crystal	case	method	remark	result
α-cristobalite SiO2(101) surface with a single-silanol density of 4.9 nm⁻²	reaction O-H* + CoCp2 → O-Co(C5H5)* + CpH (first ligand exchange), slab model with a 1.63 nm² lateral cell	r²SCAN+rVV10	its electronic state is in doubt	Co-O bond length of the newly formed bond in the product 1.82 angstrom
a-Al2O3 with a surface OH coverage of 7.2 per nm²	reaction CoCp(CO)2 → Co(C5H5)(CO)* + CO (CoCp(CO)2 = dicarbonyl(cyclopentadienyl)cobalt), 1.11 nm² of surface per supercell	r²SCAN+rVV10	one patch of a glass that a learned potential made; the slab has a lower form	length of the new Co-O bond in the product 1.94 angstrom